Simulation summary

crystal; symmetry; case; theory; volume per atom [A^3/atom]
VNb₂HfC₄; R3m; -1% biaxial strain in the (0001) plane; rev-vdW-DF2; 10.8
Mo₂WN₃; P6₃/mmc; -; GGA-PBEsol; 9.9